{"compound": "WGe₂SiO₈", "space_group": "C2", "method": "GGA-PBEsol", "⟨d⟩ from the W site to its 4 NNs [angstrom]": 1.869}